Relaxed structures from a DFT study of the etch step *Al + *NH + HF(g) + NH3(g) → *Al-F + *NH-H + NH3(g) (HF splitting its H-F bond over Al and NH, with NH3 as the proton's relay) on AlN(10-10), with one OH on each top Al and one H on each top N

They can include metastable forms, forms that only their symmetry keeps from distorting, and reference structures, such as a clean host or a free molecule. Many lattices were held, and may come from another functional. Learned potentials proposed many of the starting structures, and made any amorphous part.

A slab (48 Al, 1 F, 28 H, 49 N and 12 O atoms), relaxed in r2SCAN+rVV10 with the first 66 atoms held:
138
Lattice="10.556 0 0 -4.6852 8.7729 0 0 0 30" pbc="T T F"
H 3.759 1.331 6
H 6.495 2.793 6.001
H -1.322 4.256 6
H 1.415 5.717 6.001
H 4.154 7.18 6
H -3.665 8.642 6.001
O 1.744 0.235 6.521
O 4.482 1.697 6.521
O 7.219 3.159 6.521
O -0.599 4.622 6.521
O 2.139 6.083 6.521
O 4.877 7.546 6.521
H 8.129 1.276 7.295
H 0.311 2.738 7.295
H 3.049 4.2 7.295
H 5.787 5.662 7.295
H -2.032 7.125 7.295
H 0.706 8.587 7.295
Al 1.382 0.71 8.15
N 8.305 0.917 8.241
Al 4.12 2.172 8.15
N 0.487 2.38 8.241
Al 6.857 3.634 8.15
N 3.225 3.842 8.241
Al -0.961 5.096 8.15
N 5.963 5.304 8.241
Al 1.777 6.558 8.15
N -1.856 6.766 8.241
Al 4.515 8.021 8.15
N 0.882 8.228 8.241
Al 6.636 0.75 9.088
N 3.014 0.944 9.072
Al -1.182 2.212 9.088
N 5.751 2.406 9.072
Al 1.556 3.675 9.088
N 8.489 3.868 9.072
Al 4.293 5.137 9.088
N 0.671 5.33 9.072
Al -3.525 6.599 9.088
N 3.409 6.792 9.072
Al -0.787 8.061 9.088
N -4.409 8.254 9.072
Al 0 -0.001 10.861
N 6.924 0.212 10.868
Al 2.738 1.462 10.861
N -0.894 1.675 10.868
Al 5.475 2.924 10.861
N 1.844 3.137 10.868
Al -2.343 4.386 10.861
N 4.582 4.599 10.868
Al 0.395 5.848 10.861
N -3.237 6.061 10.868
Al 3.133 7.31 10.861
N -0.499 7.523 10.868
Al 5.278 0.001 11.768
N 1.645 0.212 11.762
Al 8.015 1.463 11.768
N 4.383 1.675 11.762
Al 0.197 2.925 11.768
N 7.121 3.137 11.762
Al 2.935 4.387 11.768
N -0.697 4.599 11.762
Al 5.673 5.849 11.768
N 2.041 6.061 11.762
Al -2.145 7.311 11.768
N 4.778 7.523 11.762
Al 1.371 0.735 13.548
Al 1.76 6.578 13.55
Al 4.499 8.044 13.547
N 8.288 0.943 13.557
Al 4.107 2.193 13.554
N 0.479 2.409 13.556
Al 6.842 3.655 13.552
N 3.212 3.867 13.561
Al -0.973 5.119 13.551
N 5.948 5.328 13.552
N -1.866 6.792 13.552
N 0.87 8.256 13.56
Al -1.172 2.199 14.445
N 8.488 3.87 14.448
Al -3.514 6.578 14.445
N 3.407 6.792 14.443
N -4.406 8.253 14.434
Al 6.646 0.731 14.468
N 3.013 0.947 14.454
N 5.753 2.405 14.459
Al 1.569 3.652 14.47
Al 4.305 5.119 14.455
N 0.672 5.325 14.454
Al -0.779 8.044 14.454
Al -0.008 0.039 16.203
Al 2.727 1.48 16.241
N -0.894 1.69 16.219
Al 5.46 2.941 16.24
Al 8.202 4.401 16.228
N 4.592 4.607 16.243
Al 0.386 5.868 16.232
N 7.318 6.052 16.228
Al 3.112 7.327 16.217
N -0.505 7.517 16.232
N 6.92 0.211 16.268
N 1.849 3.14 16.27
N 4.788 7.512 17.033
N 1.65 0.189 17.056
N 4.397 1.642 17.088
N 7.134 3.108 17.09
N -0.692 4.586 17.082
Al 5.686 5.849 17.142
N 2.059 6.033 17.076
Al -2.143 7.292 17.138
Al 8.04 1.436 17.167
Al 0.204 2.908 17.179
Al 2.96 4.37 17.185
Al 0.592 8.738 17.182
H 4.195 1.999 18.032
H 1.858 6.408 18.014
H 4.604 7.901 17.962
H 1.489 0.389 18.062
H 6.958 3.422 18.051
H -0.846 4.885 18.053
O 8.457 0.982 18.802
O 3.301 3.848 18.796
O 5.917 5.48 18.843
O -1.981 6.841 18.816
O 0.879 8.158 18.786
O 0.208 2.523 18.859
H 9.228 1.54 19.056
H 6.813 5.725 19.134
H 0.124 7.775 19.248
H 0.814 1.943 19.341
H 4.06 4.221 19.255
H -2.347 7.53 19.408
F 1.308 0.154 19.862
H 5.097 6.916 20.002
H 4.312 8.43 19.958
H 6.047 8.369 20.231
N 5.04 7.853 20.426
H 4.833 7.771 21.415

A slab (48 Al, 1 F, 28 H, 49 N and 12 O atoms), relaxed in r2SCAN+rVV10 with the first 66 atoms held:
138
Lattice="10.556 0 0 -4.6852 8.7729 0 0 0 30" pbc="T T F"
H 3.759 1.331 6
H 6.495 2.793 6.001
H -1.322 4.256 6
H 1.415 5.717 6.001
H 4.154 7.18 6
H -3.665 8.642 6.001
O 1.744 0.235 6.521
O 4.482 1.697 6.521
O 7.219 3.159 6.521
O -0.599 4.622 6.521
O 2.139 6.083 6.521
O 4.877 7.546 6.521
H 8.129 1.276 7.295
H 0.311 2.738 7.295
H 3.049 4.2 7.295
H 5.787 5.662 7.295
H -2.032 7.125 7.295
H 0.706 8.587 7.295
Al 1.382 0.71 8.15
N 8.305 0.917 8.241
Al 4.12 2.172 8.15
N 0.487 2.38 8.241
Al 6.857 3.634 8.15
N 3.225 3.842 8.241
Al -0.961 5.096 8.15
N 5.963 5.304 8.241
Al 1.777 6.558 8.15
N -1.856 6.766 8.241
Al 4.515 8.021 8.15
N 0.882 8.228 8.241
Al 6.636 0.75 9.088
N 3.014 0.944 9.072
Al -1.182 2.212 9.088
N 5.751 2.406 9.072
Al 1.556 3.675 9.088
N 8.489 3.868 9.072
Al 4.293 5.137 9.088
N 0.671 5.33 9.072
Al -3.525 6.599 9.088
N 3.409 6.792 9.072
Al -0.787 8.061 9.088
N -4.409 8.254 9.072
Al 0 -0.001 10.861
N 6.924 0.212 10.868
Al 2.738 1.462 10.861
N -0.894 1.675 10.868
Al 5.475 2.924 10.861
N 1.844 3.137 10.868
Al -2.343 4.386 10.861
N 4.582 4.599 10.868
Al 0.395 5.848 10.861
N -3.237 6.061 10.868
Al 3.133 7.31 10.861
N -0.499 7.523 10.868
Al 5.278 0.001 11.768
N 1.645 0.212 11.762
Al 8.015 1.463 11.768
N 4.383 1.675 11.762
Al 0.197 2.925 11.768
N 7.121 3.137 11.762
Al 2.935 4.387 11.768
N -0.697 4.599 11.762
Al 5.673 5.849 11.768
N 2.041 6.061 11.762
Al -2.145 7.311 11.768
N 4.778 7.523 11.762
Al 1.369 0.733 13.55
Al -0.976 5.12 13.55
Al 1.763 6.581 13.55
Al 4.502 8.044 13.549
N 8.292 0.944 13.56
Al 4.107 2.192 13.551
N 0.475 2.406 13.554
Al 6.843 3.654 13.553
N 3.213 3.866 13.552
N 5.95 5.329 13.556
N -1.87 6.793 13.556
N 0.872 8.256 13.561
Al 4.302 5.118 14.448
N 0.672 5.327 14.444
N 3.409 6.796 14.449
N -4.407 8.254 14.444
Al 6.65 0.73 14.47
N 3.013 0.946 14.452
Al -1.172 2.198 14.451
N 5.754 2.4 14.454
Al 1.569 3.655 14.452
N -2.068 3.871 14.452
Al 7.041 6.578 14.46
Al -0.778 8.044 14.454
Al -0.01 0.025 16.218
Al 2.727 1.48 16.234
N -0.889 1.685 16.233
Al 5.46 2.938 16.231
N 1.847 3.139 16.24
Al 8.199 4.41 16.233
N 4.573 4.59 16.223
Al 0.382 5.874 16.219
Al 3.125 7.332 16.229
N -0.503 7.524 16.232
N 6.932 0.219 16.274
N 7.314 6.061 16.253
N 1.651 0.191 17.071
N 4.398 1.64 17.087
Al 0.212 2.915 17.148
N 7.128 3.118 17.082
N -0.685 4.586 17.076
N 2.055 6.036 17.061
N 4.798 7.496 17.06
Al 8.039 1.46 17.172
Al 2.945 4.368 17.158
Al 5.668 5.809 17.156
Al -2.133 7.3 17.167
Al 0.602 8.738 17.183
H 1.45 0.502 18.03
H 4.199 1.992 18.033
H 6.934 3.466 18.031
H -0.865 4.923 18.031
H 1.84 6.406 17.998
H 4.677 7.845 18.016
O 8.44 1.051 18.82
O 0.398 2.379 18.791
O 3.155 3.846 18.803
O 5.741 5.182 18.774
O -1.75 6.886 18.807
O 0.907 8.155 18.79
H 9.269 1.474 19.113
H 3.983 4.181 19.185
H 0.114 7.766 19.192
H 1.124 2.743 19.311
H 6.067 5.842 19.418
H -2.466 7.023 19.45
H 3.632 8.505 19.935
F 6.318 7.446 20.004
H 3.43 6.868 20.254
H 5.119 7.561 20.323
N 3.952 7.699 20.52
H 3.753 7.896 21.495

A slab (48 Al, 1 F, 28 H, 49 N and 12 O atoms), relaxed in r2SCAN+rVV10 with the first 66 atoms held:
138
Lattice="10.556 0 0 -4.6852 8.7729 0 0 0 30" pbc="T T F"
H 3.759 1.331 6
H 6.495 2.793 6.001
H -1.322 4.256 6
H 1.415 5.717 6.001
H 4.154 7.18 6
H -3.665 8.642 6.001
O 1.744 0.235 6.521
O 4.482 1.697 6.521
O 7.219 3.159 6.521
O -0.599 4.622 6.521
O 2.139 6.083 6.521
O 4.877 7.546 6.521
H 8.129 1.276 7.295
H 0.311 2.738 7.295
H 3.049 4.2 7.295
H 5.787 5.662 7.295
H -2.032 7.125 7.295
H 0.706 8.587 7.295
Al 1.382 0.71 8.15
N 8.305 0.917 8.241
Al 4.12 2.172 8.15
N 0.487 2.38 8.241
Al 6.857 3.634 8.15
N 3.225 3.842 8.241
Al -0.961 5.096 8.15
N 5.963 5.304 8.241
Al 1.777 6.558 8.15
N -1.856 6.766 8.241
Al 4.515 8.021 8.15
N 0.882 8.228 8.241
Al 6.636 0.75 9.088
N 3.014 0.944 9.072
Al -1.182 2.212 9.088
N 5.751 2.406 9.072
Al 1.556 3.675 9.088
N 8.489 3.868 9.072
Al 4.293 5.137 9.088
N 0.671 5.33 9.072
Al -3.525 6.599 9.088
N 3.409 6.792 9.072
Al -0.787 8.061 9.088
N -4.409 8.254 9.072
Al 0 -0.001 10.861
N 6.924 0.212 10.868
Al 2.738 1.462 10.861
N -0.894 1.675 10.868
Al 5.475 2.924 10.861
N 1.844 3.137 10.868
Al -2.343 4.386 10.861
N 4.582 4.599 10.868
Al 0.395 5.848 10.861
N -3.237 6.061 10.868
Al 3.133 7.31 10.861
N -0.499 7.523 10.868
Al 5.278 0.001 11.768
N 1.645 0.212 11.762
Al 8.015 1.463 11.768
N 4.383 1.675 11.762
Al 0.197 2.925 11.768
N 7.121 3.137 11.762
Al 2.935 4.387 11.768
N -0.697 4.599 11.762
Al 5.673 5.849 11.768
N 2.041 6.061 11.762
Al -2.145 7.311 11.768
N 4.778 7.523 11.762
Al 1.373 0.729 13.547
N 0.479 2.404 13.549
Al 6.84 3.658 13.55
Al -0.98 5.121 13.544
Al 1.759 6.585 13.546
Al 4.504 8.039 13.548
N 8.29 0.939 13.559
Al 4.109 2.199 13.55
N 3.22 3.877 13.558
N 5.951 5.331 13.558
N -1.873 6.79 13.558
N 0.864 8.259 13.568
N 3.017 0.948 14.44
Al -1.167 2.192 14.438
Al 1.569 3.663 14.439
N 8.492 3.86 14.44
N 0.665 5.334 14.438
N 3.404 6.797 14.445
N -4.402 8.245 14.44
Al 6.644 0.737 14.465
N 5.752 2.412 14.463
Al 4.314 5.127 14.478
Al 7.046 6.565 14.481
Al -0.794 8.038 14.472
Al 0.004 0.01 16.205
Al 2.737 1.486 16.212
N -0.88 1.67 16.219
Al 5.462 2.988 16.237
N 1.851 3.138 16.216
Al -2.352 4.403 16.212
Al 0.345 5.891 16.204
Al 3.115 7.325 16.215
N 6.929 0.219 16.276
N 4.59 4.641 16.271
N 7.324 6.032 16.26
N -0.546 7.535 16.263
N -0.677 4.559 17.047
N 2.027 6.041 17.046
N 1.666 0.222 17.068
Al 8.056 1.456 17.143
N 4.401 1.673 17.076
Al 0.223 2.906 17.116
N 7.147 3.103 17.077
Al 2.936 4.372 17.137
N 4.761 7.517 17.062
Al 0.58 8.766 17.131
Al 5.736 5.888 17.339
Al -2.235 7.27 17.328
H 1.415 0.587 17.995
H 4.193 1.997 18.028
H 6.933 3.429 18.026
H -0.825 4.912 17.999
H 1.811 6.33 18.002
H 4.659 7.944 17.986
F 6.823 6.962 18.566
O 8.495 1.075 18.819
O 0.394 2.382 18.779
O 2.965 3.851 18.809
O 5.467 4.904 18.827
O -1.285 6.836 18.806
O 0.823 8.277 18.817
H 0.024 7.711 19.033
H 9.333 1.512 19.079
H 1.15 2.779 19.237
H 3.826 4.108 19.185
H 5.972 5.274 19.556
H -1.88 6.737 19.554
H 1.935 7.899 19.594
H 3.459 8.6 19.71
H 3.381 6.875 19.86
N 2.933 7.754 20.111
H 2.851 7.815 21.119

A slab (48 Al, 1 F, 28 H, 49 N and 12 O atoms), relaxed in r2SCAN+rVV10 with the first 66 atoms held:
138
Lattice="10.556 0 0 -4.6852 8.7729 0 0 0 30" pbc="T T F"
H 3.759 1.331 6
H 6.495 2.793 6.001
H -1.322 4.256 6
H 1.415 5.717 6.001
H 4.154 7.18 6
H -3.665 8.642 6.001
O 1.744 0.235 6.521
O 4.482 1.697 6.521
O 7.219 3.159 6.521
O -0.599 4.622 6.521
O 2.139 6.083 6.521
O 4.877 7.546 6.521
H 8.129 1.276 7.295
H 0.311 2.738 7.295
H 3.049 4.2 7.295
H 5.787 5.662 7.295
H -2.032 7.125 7.295
H 0.706 8.587 7.295
Al 1.382 0.71 8.15
N 8.305 0.917 8.241
Al 4.12 2.172 8.15
N 0.487 2.38 8.241
Al 6.857 3.634 8.15
N 3.225 3.842 8.241
Al -0.961 5.096 8.15
N 5.963 5.304 8.241
Al 1.777 6.558 8.15
N -1.856 6.766 8.241
Al 4.515 8.021 8.15
N 0.882 8.228 8.241
Al 6.636 0.75 9.088
N 3.014 0.944 9.072
Al -1.182 2.212 9.088
N 5.751 2.406 9.072
Al 1.556 3.675 9.088
N 8.489 3.868 9.072
Al 4.293 5.137 9.088
N 0.671 5.33 9.072
Al -3.525 6.599 9.088
N 3.409 6.792 9.072
Al -0.787 8.061 9.088
N -4.409 8.254 9.072
Al 0 -0.001 10.861
N 6.924 0.212 10.868
Al 2.738 1.462 10.861
N -0.894 1.675 10.868
Al 5.475 2.924 10.861
N 1.844 3.137 10.868
Al -2.343 4.386 10.861
N 4.582 4.599 10.868
Al 0.395 5.848 10.861
N -3.237 6.061 10.868
Al 3.133 7.31 10.861
N -0.499 7.523 10.868
Al 5.278 0.001 11.768
N 1.645 0.212 11.762
Al 8.015 1.463 11.768
N 4.383 1.675 11.762
Al 0.197 2.925 11.768
N 7.121 3.137 11.762
Al 2.935 4.387 11.768
N -0.697 4.599 11.762
Al 5.673 5.849 11.768
N 2.041 6.061 11.762
Al -2.145 7.311 11.768
N 4.778 7.523 11.762
Al 1.373 0.729 13.547
N 0.479 2.404 13.549
Al 6.84 3.658 13.55
Al -0.98 5.121 13.544
Al 1.759 6.585 13.546
Al 4.504 8.038 13.548
N 8.29 0.939 13.559
Al 4.109 2.199 13.55
N 3.22 3.877 13.558
N 5.951 5.33 13.558
N -1.873 6.79 13.558
N 0.864 8.259 13.569
N 3.018 0.947 14.44
Al -1.167 2.192 14.438
Al 1.569 3.663 14.439
N 8.493 3.859 14.439
N 0.665 5.334 14.439
N 3.404 6.797 14.445
N -4.402 8.244 14.44
Al 6.645 0.737 14.465
N 5.753 2.411 14.463
Al 4.315 5.127 14.478
Al 7.046 6.565 14.481
Al -0.794 8.038 14.472
Al 0.003 0.009 16.206
Al 2.736 1.486 16.212
N -0.88 1.67 16.219
Al 5.463 2.989 16.236
N 1.85 3.138 16.215
Al 8.204 4.402 16.212
Al 0.345 5.889 16.205
Al 3.117 7.324 16.215
N 6.93 0.218 16.276
N 4.59 4.641 16.27
N 7.325 6.031 16.26
N -0.546 7.534 16.264
N -0.677 4.558 17.048
N 2.027 6.04 17.047
N 1.666 0.222 17.068
Al 8.056 1.456 17.145
N 4.401 1.673 17.076
Al 0.223 2.904 17.117
N 7.147 3.103 17.076
Al 2.936 4.37 17.136
N 4.762 7.517 17.064
Al 0.58 8.768 17.126
Al 5.737 5.887 17.341
Al -2.236 7.27 17.328
H 1.412 0.586 17.995
H 4.193 1.997 18.027
H 6.933 3.427 18.026
H -0.824 4.909 18.001
H 1.816 6.321 18.006
H 4.654 7.946 17.986
F 6.829 6.959 18.565
O 8.486 1.067 18.818
O 0.399 2.38 18.779
O 2.968 3.848 18.806
O 5.467 4.902 18.826
O -1.28 6.844 18.807
O 0.813 8.281 18.819
H 0.012 7.708 19.029
H 9.32 1.504 19.085
H 1.159 2.776 19.233
H 3.829 4.104 19.182
H 1.872 7.904 19.543
H 5.967 5.27 19.559
H -1.873 6.743 19.556
H 3.434 8.552 19.739
H 3.337 6.84 19.835
N 2.888 7.716 20.097
H 2.787 7.748 21.105

A slab (48 Al, 1 F, 28 H, 49 N and 12 O atoms), relaxed in r2SCAN+rVV10 with the first 66 atoms held:
138
Lattice="10.556 0 0 -4.6852 8.7729 0 0 0 30" pbc="T T F"
H 3.759 1.331 6
H 6.495 2.793 6.001
H -1.322 4.256 6
H 1.415 5.717 6.001
H 4.154 7.18 6
H -3.665 8.642 6.001
O 1.744 0.235 6.521
O 4.482 1.697 6.521
O 7.219 3.159 6.521
O -0.599 4.622 6.521
O 2.139 6.083 6.521
O 4.877 7.546 6.521
H 8.129 1.276 7.295
H 0.311 2.738 7.295
H 3.049 4.2 7.295
H 5.787 5.662 7.295
H -2.032 7.125 7.295
H 0.706 8.587 7.295
Al 1.382 0.71 8.15
N 8.305 0.917 8.241
Al 4.12 2.172 8.15
N 0.487 2.38 8.241
Al 6.857 3.634 8.15
N 3.225 3.842 8.241
Al -0.961 5.096 8.15
N 5.963 5.304 8.241
Al 1.777 6.558 8.15
N -1.856 6.766 8.241
Al 4.515 8.021 8.15
N 0.882 8.228 8.241
Al 6.636 0.75 9.088
N 3.014 0.944 9.072
Al -1.182 2.212 9.088
N 5.751 2.406 9.072
Al 1.556 3.675 9.088
N 8.489 3.868 9.072
Al 4.293 5.137 9.088
N 0.671 5.33 9.072
Al -3.525 6.599 9.088
N 3.409 6.792 9.072
Al -0.787 8.061 9.088
N -4.409 8.254 9.072
Al 0 -0.001 10.861
N 6.924 0.212 10.868
Al 2.738 1.462 10.861
N -0.894 1.675 10.868
Al 5.475 2.924 10.861
N 1.844 3.137 10.868
Al -2.343 4.386 10.861
N 4.582 4.599 10.868
Al 0.395 5.848 10.861
N -3.237 6.061 10.868
Al 3.133 7.31 10.861
N -0.499 7.523 10.868
Al 5.278 0.001 11.768
N 1.645 0.212 11.762
Al 8.015 1.463 11.768
N 4.383 1.675 11.762
Al 0.197 2.925 11.768
N 7.121 3.137 11.762
Al 2.935 4.387 11.768
N -0.697 4.599 11.762
Al 5.673 5.849 11.768
N 2.041 6.061 11.762
Al -2.145 7.311 11.768
N 4.778 7.523 11.762
Al 1.373 0.729 13.547
N 0.479 2.404 13.549
Al 6.84 3.658 13.55
Al -0.98 5.121 13.544
Al 1.759 6.585 13.546
Al 4.504 8.038 13.548
N 8.289 0.939 13.559
Al 4.109 2.199 13.55
N 3.22 3.877 13.558
N 5.951 5.331 13.558
N -1.874 6.79 13.557
N 0.864 8.259 13.568
N 3.017 0.948 14.44
Al -1.167 2.192 14.437
Al 1.569 3.663 14.439
N 8.492 3.86 14.439
N 0.665 5.334 14.438
N 3.404 6.797 14.445
N -4.402 8.245 14.44
Al 6.644 0.737 14.465
N 5.752 2.412 14.463
Al 4.314 5.127 14.478
Al 7.046 6.565 14.481
Al -0.794 8.039 14.472
Al 0.003 0.01 16.204
Al 2.736 1.485 16.213
N -0.88 1.671 16.219
Al 5.462 2.988 16.237
N 1.85 3.138 16.216
Al 8.203 4.402 16.212
Al 0.345 5.89 16.205
Al 3.114 7.325 16.215
N 6.929 0.219 16.276
N 4.589 4.641 16.271
N 7.324 6.031 16.26
N -0.546 7.535 16.264
N -0.677 4.559 17.048
N 2.026 6.041 17.046
N 1.665 0.222 17.068
Al 8.055 1.456 17.143
N 4.401 1.673 17.077
Al 0.222 2.905 17.116
N 7.147 3.103 17.076
Al 2.935 4.371 17.137
N 4.761 7.517 17.062
Al 0.58 8.765 17.131
Al 5.735 5.887 17.338
Al -2.236 7.27 17.329
H 1.413 0.586 17.995
H 4.193 1.996 18.028
H 6.933 3.429 18.025
H -0.825 4.912 17.999
H 1.81 6.329 18.002
H 4.658 7.945 17.985
F 6.824 6.962 18.565
O 8.495 1.072 18.818
O 0.396 2.382 18.78
O 2.966 3.853 18.809
O 5.467 4.905 18.826
O -1.284 6.837 18.806
O 0.825 8.276 18.817
H 0.024 7.711 19.034
H 9.333 1.509 19.077
H 1.152 2.781 19.235
H 3.827 4.109 19.185
H 5.973 5.277 19.554
H -1.879 6.738 19.554
H 1.934 7.892 19.585
H 3.46 8.588 19.71
H 3.383 6.864 19.844
N 2.933 7.741 20.102
H 2.851 7.792 21.111

A slab (48 Al, 1 F, 28 H, 49 N and 12 O atoms), relaxed in r2SCAN+rVV10 with the first 66 atoms held:
138
Lattice="10.556 0 0 -4.6852 8.7729 0 0 0 30" pbc="T T F"
H 3.759 1.331 6
H 6.495 2.793 6.001
H -1.322 4.256 6
H 1.415 5.717 6.001
H 4.154 7.18 6
H -3.665 8.642 6.001
O 1.744 0.235 6.521
O 4.482 1.697 6.521
O 7.219 3.159 6.521
O -0.599 4.622 6.521
O 2.139 6.083 6.521
O 4.877 7.546 6.521
H 8.129 1.276 7.295
H 0.311 2.738 7.295
H 3.049 4.2 7.295
H 5.787 5.662 7.295
H -2.032 7.125 7.295
H 0.706 8.587 7.295
Al 1.382 0.71 8.15
N 8.305 0.917 8.241
Al 4.12 2.172 8.15
N 0.487 2.38 8.241
Al 6.857 3.634 8.15
N 3.225 3.842 8.241
Al -0.961 5.096 8.15
N 5.963 5.304 8.241
Al 1.777 6.558 8.15
N -1.856 6.766 8.241
Al 4.515 8.021 8.15
N 0.882 8.228 8.241
Al 6.636 0.75 9.088
N 3.014 0.944 9.072
Al -1.182 2.212 9.088
N 5.751 2.406 9.072
Al 1.556 3.675 9.088
N 8.489 3.868 9.072
Al 4.293 5.137 9.088
N 0.671 5.33 9.072
Al -3.525 6.599 9.088
N 3.409 6.792 9.072
Al -0.787 8.061 9.088
N -4.409 8.254 9.072
Al 0 -0.001 10.861
N 6.924 0.212 10.868
Al 2.738 1.462 10.861
N -0.894 1.675 10.868
Al 5.475 2.924 10.861
N 1.844 3.137 10.868
Al -2.343 4.386 10.861
N 4.582 4.599 10.868
Al 0.395 5.848 10.861
N -3.237 6.061 10.868
Al 3.133 7.31 10.861
N -0.499 7.523 10.868
Al 5.278 0.001 11.768
N 1.645 0.212 11.762
Al 8.015 1.463 11.768
N 4.383 1.675 11.762
Al 0.197 2.925 11.768
N 7.121 3.137 11.762
Al 2.935 4.387 11.768
N -0.697 4.599 11.762
Al 5.673 5.849 11.768
N 2.041 6.061 11.762
Al -2.145 7.311 11.768
N 4.778 7.523 11.762
Al 6.842 3.656 13.549
Al 1.761 6.578 13.55
Al 4.501 8.044 13.55
Al 1.37 0.734 13.551
N 8.292 0.943 13.553
Al 4.105 2.193 13.553
N 0.479 2.408 13.557
N 3.21 3.866 13.561
Al -0.973 5.118 13.551
N 5.948 5.329 13.552
N -1.864 6.794 13.556
N 0.869 8.254 13.559
Al -1.17 2.195 14.447
N 8.488 3.866 14.441
Al -3.515 6.581 14.445
N 3.408 6.791 14.444
N -4.406 8.255 14.445
Al 6.647 0.734 14.455
N 3.013 0.944 14.458
N 5.752 2.407 14.452
Al 1.567 3.652 14.472
Al 4.304 5.118 14.453
N 0.674 5.327 14.453
Al -0.775 8.043 14.463
Al -0.006 0.032 16.223
N 6.926 0.214 16.242
Al 2.727 1.477 16.244
N -0.894 1.681 16.224
Al 5.46 2.945 16.231
Al 8.201 4.403 16.217
N 4.586 4.606 16.241
Al 0.386 5.866 16.232
N 7.317 6.055 16.223
Al 3.114 7.328 16.218
N 1.842 3.134 16.274
N -0.495 7.523 16.254
N 1.66 0.18 17.078
N 4.4 1.649 17.08
N 7.134 3.11 17.076
N -0.692 4.58 17.062
Al 5.685 5.84 17.146
N 2.056 6.035 17.079
Al -2.142 7.278 17.147
N 4.787 7.506 17.052
Al 8.033 1.437 17.151
Al 0.193 2.909 17.181
Al 2.955 4.368 17.181
Al 0.607 8.754 17.171
H 4.195 2.003 18.026
H 6.955 3.437 18.033
H -0.872 4.908 18.02
H 1.852 6.392 18.022
H 4.59 7.872 17.99
H 1.53 0.42 18.076
O 8.338 0.949 18.805
O 0.149 2.483 18.848
O 3.268 3.831 18.792
O 5.952 5.423 18.824
O -2.035 6.64 18.765
O 0.868 8.207 18.793
H 9.093 1.492 19.118
H 6.849 5.693 19.097
H 4 4.219 19.283
H 1.517 8.672 19.331
H 0.851 2.086 19.379
H -1.685 7.211 19.457
F 1.586 0.404 19.966
H 5.461 6.984 20.032
H 4.618 8.416 20.116
H -3.991 8.608 20.213
N 5.428 7.907 20.479
H 5.298 7.772 21.476

A slab (48 Al, 1 F, 28 H, 49 N and 12 O atoms), relaxed in r2SCAN+rVV10 with the first 66 atoms held:
138
Lattice="10.556 0 0 -4.6852 8.7729 0 0 0 30" pbc="T T F"
H 3.759 1.331 6
H 6.495 2.793 6.001
H -1.322 4.256 6
H 1.415 5.717 6.001
H 4.154 7.18 6
H -3.665 8.642 6.001
O 1.744 0.235 6.521
O 4.482 1.697 6.521
O 7.219 3.159 6.521
O -0.599 4.622 6.521
O 2.139 6.083 6.521
O 4.877 7.546 6.521
H 8.129 1.276 7.295
H 0.311 2.738 7.295
H 3.049 4.2 7.295
H 5.787 5.662 7.295
H -2.032 7.125 7.295
H 0.706 8.587 7.295
Al 1.382 0.71 8.15
N 8.305 0.917 8.241
Al 4.12 2.172 8.15
N 0.487 2.38 8.241
Al 6.857 3.634 8.15
N 3.225 3.842 8.241
Al -0.961 5.096 8.15
N 5.963 5.304 8.241
Al 1.777 6.558 8.15
N -1.856 6.766 8.241
Al 4.515 8.021 8.15
N 0.882 8.228 8.241
Al 6.636 0.75 9.088
N 3.014 0.944 9.072
Al -1.182 2.212 9.088
N 5.751 2.406 9.072
Al 1.556 3.675 9.088
N 8.489 3.868 9.072
Al 4.293 5.137 9.088
N 0.671 5.33 9.072
Al -3.525 6.599 9.088
N 3.409 6.792 9.072
Al -0.787 8.061 9.088
N -4.409 8.254 9.072
Al 0 -0.001 10.861
N 6.924 0.212 10.868
Al 2.738 1.462 10.861
N -0.894 1.675 10.868
Al 5.475 2.924 10.861
N 1.844 3.137 10.868
Al -2.343 4.386 10.861
N 4.582 4.599 10.868
Al 0.395 5.848 10.861
N -3.237 6.061 10.868
Al 3.133 7.31 10.861
N -0.499 7.523 10.868
Al 5.278 0.001 11.768
N 1.645 0.212 11.762
Al 8.015 1.463 11.768
N 4.383 1.675 11.762
Al 0.197 2.925 11.768
N 7.121 3.137 11.762
Al 2.935 4.387 11.768
N -0.697 4.599 11.762
Al 5.673 5.849 11.768
N 2.041 6.061 11.762
Al -2.145 7.311 11.768
N 4.778 7.523 11.762
Al 6.842 3.656 13.549
Al 1.761 6.579 13.55
Al 4.502 8.043 13.55
Al 1.371 0.733 13.551
N 8.292 0.943 13.553
Al 4.104 2.192 13.553
N 0.479 2.407 13.556
N 3.21 3.866 13.56
Al -0.973 5.119 13.551
N 5.948 5.329 13.552
N -1.864 6.794 13.557
N 0.868 8.254 13.559
Al -1.171 2.194 14.447
N 8.49 3.866 14.443
Al -3.515 6.581 14.446
N 3.409 6.791 14.444
N -4.407 8.256 14.447
Al 6.647 0.734 14.453
N 3.013 0.944 14.459
N 5.751 2.407 14.451
Al 1.567 3.653 14.466
Al 4.304 5.118 14.454
N 0.672 5.329 14.454
Al -0.776 8.042 14.467
Al -0.005 0.03 16.226
N 6.928 0.218 16.236
Al 2.726 1.475 16.245
N -0.894 1.683 16.228
Al 5.461 2.943 16.231
Al 8.201 4.405 16.219
N 4.582 4.602 16.242
Al 0.385 5.87 16.234
N 7.315 6.054 16.22
Al 3.116 7.332 16.218
N 1.842 3.135 16.263
N -0.498 7.524 16.261
N 1.66 0.181 17.085
N 4.4 1.648 17.082
N 7.134 3.111 17.075
N -0.692 4.583 17.071
Al 5.685 5.835 17.145
N 2.057 6.038 17.076
N 4.788 7.503 17.055
Al 8.031 1.44 17.152
Al 0.196 2.911 17.166
Al 2.949 4.369 17.172
Al -2.147 7.275 17.16
Al 0.612 8.754 17.175
H 4.199 1.994 18.03
H 6.949 3.443 18.029
H -0.875 4.914 18.027
H 1.857 6.4 18.018
H 4.596 7.866 17.995
H 1.5 0.455 18.067
O 8.335 0.946 18.802
O 0.225 2.372 18.808
O 3.194 3.819 18.795
O 5.934 5.38 18.815
O -2.054 6.632 18.773
O 0.929 8.223 18.789
H 9.106 1.444 19.139
H 6.824 5.671 19.096
H 3.911 4.203 19.31
H 1.612 8.682 19.289
H 0.978 2.457 19.399
H -1.963 7.281 19.484
F 1.685 0.146 20.097
H 5.371 6.913 20.077
H 4.59 8.374 20.145
H -3.93 8.484 20.294
N 5.367 7.833 20.527
H 5.196 7.697 21.518
